Formula  Space group  Functional  Result  experiment
Al4InSb5  Imm2  HSE06, with r²SCAN's spin-orbit correction  calculated absorber band gap in the cell 1.42 eV  -
silicon(IV) oxide (SiO2)  Cm  HSE06  calculated bandgap energy 7.41 eV  SiO2 (amorphous): band gap 8.9 eV (approximate)
TiNiSb  F-43m  r²SCAN  bulk modulus B 132 GPa  -
(100) Y6CaS8 surface  Fm-3m  r²SCAN  surface energy σ 0.64 J/m^2  -